Calculated properties

Within rev-vdW-DF2, the band of the symmetric Si-Cl stretch of Cl bonded to Si (mixed with the skeletal bend at Si bonded to C, two Cl and O; one mode per cell) at the reacting site after the step O-H* + Si(nPr)Cl3 → O-Si(nPr)Cl2* + HCl on α-cristobalite SiO₂(101) with a single-silanol density of 4.9 nm⁻² (1.6 nm² cell) (remark: the product may have lower forms) is found to have a mean length of the stretching bonds of 2.066 Å. Within PBEsol, the band of the Si-H stretch of SiH bonded to three Si (4 modes per cell) at the reacting site before the step Si-H* + RuCp2 → Si-Ru(C5H5)* + CpH on H-saturated Si(100)-2×1 (two H per dimer, one on each Si) (1.2 nm² cell) is found to have a mean length of the stretching bonds of 1.506 Å. The band of the symmetric Si-C stretch of CH3 bonded to Si (mixed with the skeletal bend at Al bonded to four N; one mode per cell) at the reacting site after the step SiMe3(NMe2) → SiMe3* + NMe2* on bare AlN(10-10) (0.9 nm² cell) was studied in r²SCAN+rVV10 (remark: the product may have lower forms), where its mean length of the stretching bonds equals 1.867 Å, its Cartesian force constant between the bond's two atoms (along the bond) equals 14.6 eV/Å² and its share of the named motion in the band equals 42 %. Within PBEsol, the band of the O-H stretch of OH bonded to two In (one mode per cell) at the reacting site before the step O-H* + MoO2Cl2 → O-MoO2Cl* + HCl on hydroxylated bixbyite-phase In₂O₃(111) with 3.4 × 10¹⁴ bridging OH per cm² (1.8 nm² cell) is found to have a mean length of the stretching bonds of 0.973 Å. The band of the antisymmetric Al-O stretch of OH bonded to three Al (mixed with the skeletal bend at OH bonded to three Al; bend of OH bonded to Al; 7 modes per cell) on hydroxylated α-Al₂O₃(0001) with terminal and bridging OH densities of 5.1 and 5.1 nm⁻² (1.4 nm² cell) was studied in rev-vdW-DF2, where its mean length of the stretching bonds equals 1.859 Å. Within PBEsol, the band of the Si-H stretch of SiH bonded to Ge and two Si (one mode per cell) at the reacting site after the step SiH4(g) → SiH3* + H* (at the two atoms of one dimer (bare Si and bare Si)) on clean Si0.75Ge0.25(001)-2×1 (2.4 nm² cell) (remark: the product may have lower forms) is found to have a mean length of the stretching bonds of 1.508 Å. The band of the antisymmetric Si-N stretch of N bonded to two C and Si (one mode per cell) at the reacting site after the step N-H* + SiMe2(NMe2)2 → N-SiMe(NMe2)2* + CH4 on β-Si3N4(0001) with 6.0 NH2 and 6.0 NH per nm² (1.5 nm² cell) was studied in r²SCAN+rVV10 (remark: the product may have lower forms), where its mean length of the stretching bonds equals 1.736 Å, its Cartesian force constant between the bond's two atoms (along the bond) equals 18.7 eV/Å² and its share of the named motion in the band equals 35 %. The band of the O-H stretch of OH bonded to Hf (one mode per cell) at the reacting site before the step O-H* + SiMe3(NMe2) → O-SiMe3* + HNMe2 on hydroxylated monoclinic HfO2(-111), with 2.3 terminal OH and 2.3 bridging OH per nm² (1.3 nm² cell) was studied in PBEsol, where its mean length of the stretching bonds equals 0.972 Å. Within rev-vdW-DF2, the band of the Ge-H stretch of GeH bonded to two Ge (one mode per cell) at the reacting site after the step H* + H* → H2(g) (with both atoms from the first of two neighbouring top atoms that aren't dimerised (GeH-H and GeH-H); each site atom also has an outer H) on hydrogen-covered 2×1 germanium (001) surface (2.6 nm² cell) (remark: the product may have lower forms) is found to have a mean length of the stretching bonds of 1.558 Å.